Compound; Space group; System; Method; Remark; Isotropic elastic dipole (positive for lattice expansion) [eV]
B2 NiAl; Pm-3m; Co on Al's site; r2SCAN; not checked against measurements; -1.3